[DFT (LDA)] Ga-doped wurtzite AlN with Ga on 66.7% of cation sites, 0 GPa, one Ga₃₂Al₁₆N₄₈ quasirandom supercell, spatially uniform +P to −P switching through P6_3/mmc (remark: the same calculation in r2SCAN+rVV10 missed its lab check; real films switch at far lower fields): ideal coercive field from the steepest point of the switching energy profile, forward = 41.9 MV/cm, Ec (intrinsic, max. path slope, backward) = 41.8 MV/cm
[DFT (LDA)] Ba-doped polar orthorhombic HfO₂ (Pca2₁) with Ba on 3.12% of cation sites and charge-compensating vacancies on 1.56% of O sites, (001) film, +1% biaxial strain, Hf₃₁BaO₆₃ SQS cell, homogeneous polarization switching with polar and spacer layers interchanged (remark: the same calculation in r2SCAN+rVV10 missed its lab check; real films switch at far lower fields): ideal coercive field from the steepest point of the switching energy profile, forward = 19.3 MV/cm, Ec (intrinsic, max. path slope, backward) = 12.3 MV/cm